Formula, Space group, Case, Theory, Surface energy [J m⁻²]
TaNb5P6, Imm2, "(010) surface, 10.0 Å film", PET-MAD-S 1.6 (machine-learned potential), 2.70
Zn4S3Se, P3m1, "(11-20) surface, 5.7 Å film", DFT (LDA), 0.58